First-principles data

With r2SCAN, for the best-conducting or the mean polarisation, we obtain for Ti2ON in P4/mmm, no. 123 a ħω_p of the lowest plasmon (most conductive polarisation or polarisation average) of 3.75 eV.
With r2SCAN, we obtain for LaCuOS in P4/nmm an enthalpy of formation of -2.27 eV/atom.
With r2SCAN, we obtain for inverse spinel zinc orthostannate in Imma, no. 74 a calculated band-gap energy of 1.57 eV.
Calculations on ZnInAsSe in Pmn21 (temperature: 300) with Boltzmann equation in the hybrid HSE06 yield an orientationally averaged κ_ph at room temperature from the BTE with HSE06 force constants of 10.23 W/mK, a lattice thermal conductivity along the least conductive direction at room temperature (BTE, HSE06) of 9.58 W/mK, a ratio of κ_L along the most conductive direction to that along the least conductive at room temperature (Boltzmann transport, HSE06) of 1.11, a HSE06 average phonon linewidth-to-frequency ratio at room temperature of 1.2 % and a proportion of κ_lat carried by interband phonon tunnelling at room temperature in HSE06 of 0.89 %.
With HSE06, we obtain for rhombohedral BiAlO3 in R3c, no. 161 a calculated lowest direct bandgap of 4.14 eV.
Calculations on Ra3Mo2O9 in R-3c, no. 167 (temperature: 900, bands: hse06, carriers: electrons, doping: 19) with strained cells' levels (r2SCAN, without spin-orbit coupling) yield a deformation potential constant E_1 for electrons of 1.2 eV.
With r2SCAN+rVV10, we obtain for Ca4Bi3 in I-43d, no. 220 a mean linear thermal expansion coefficient at room temperature within the full quasi-harmonic approximation (r2SCAN) of 19.7 10⁻⁶/K, a fraction of the positive contribution to thermal expansion canceled by modes with negative Grüneisen parameters at room temperature (dispersion-corrected r2SCAN) of 0.00 % and an isochoric thermal pressure coefficient with all phonon modes fully excited from r2SCAN including dispersion interactions of 2.05 MPa/K.
Calculations on Zn2Cr5(PO4)6 in P-1, no. 2 with r2SCAN+U yield a bulk modulus of 146 GPa.